First-principles data

Within ωB97M-V/SMD//B3LYP-D4 with no outer waters, the aqueous [Zn(C6H4O2)(H2O)4] complex (octahedral, singlet, ligand bound by 2 phenolic O; ligand, in any protonation state: catecholate) is found to have an intrinsic atomic orbital (IAO) charge of the Zn atom of 1.55 e, an intrinsic atomic orbital charge on the catecholate ligand of -1.77 e, an IAO group charge averaged over the water ligands of 0.05 e and a net atomic charge of the most positive H from IAO population analysis of 0.431 e.